r²SCAN+rVV10 gives the reaction Ti-O + HCl → Ti-Cl + H-O of one molecule with one Ti-O bond in TiO₂ glass (at one 1.92 Å bond picked for a low transition state, with the attacked Ti bonded to 5 O, and the leaving O to 3 Ti at angles of 101° and 131° to the bond, in the product) (remark: a learned potential made the glass; other bonds change too; the attacked bond doesn't fully break) a distance between the attacked Ti and the leaving O of 2.15 Å, a Ti···Cl separation of the attacked centre and the guest molecule's Cl of 2.61 Å, a distance between the attacking molecule's chlorine and the transferring hydrogen of 2.08 Å and a distance between the leaving O and the transferred H of 0.99 Å.